Cu2MgGeTe4 (space group No. 121) was studied in PBEsol, where its bulk modulus K equals 52 GPa.
AlIn5N3P3 (space group No. 156) was studied in HSE06, where its bulk modulus K equals 97 GPa.
Within HSE06+D3(BJ), Zr2S4Br3Cl (space group No. 1) is found to have a bulk modulus K of 26 GPa.
Within MACE-MPA-0 (machine-learned potential), Nb3HfN4 (space group No. 25) is found to have a bulk modulus K of 339 GPa.
Within PBEsol, Ga2ZnAgBa (space group No. 119) is found to have a bulk modulus K of 57 GPa.
Sc2AsSe (space group No. 166) was studied in MACE-MPA-0 (machine-learned potential), where its bulk modulus K equals 72 GPa.
YTi2TaO8 (space group I-4m2) was studied in MACE-MPA-0 (machine-learned potential), where its bulk modulus K equals 188 GPa.
Zn8Sn3GeO16 (space group Cm) was studied in MACE-MPA-0 (machine-learned potential), where its bulk modulus K equals 140 GPa.